Simulation summary

Formula & Symmetry & Method & Maximum local spin moment [μ_B] \\
\hline
Na3Ni3CrO8 & R-3m & DFT-r2SCAN & 2.150 \\